Computed values

HISS run on interstitial H in amorphous In-Ga-Mg oxide (In:Ga:Mg = 1:1:1), Fermi level at the conduction band minimum, against ½H2 (remark: a learned potential made the glass; the activation energy is too high, to judge by measurements on In-Ga-Zn oxides) finished: std. dev. over samples of the combined lowest formation energy and long-range migration barrier, charge +1 = 0.12 eV
HISS run on H_i in a-In-Ga-Zn-O (In:Ga:Zn = 2:2:1), Fermi level at the conduction band edge, relative to ½H2 (remark: a learned potential made the glass; the activation energy is too high, to judge by measurements) finished: std. dev. over samples of the combined lowest formation energy and long-range migration barrier, charge +1 = 0.07 eV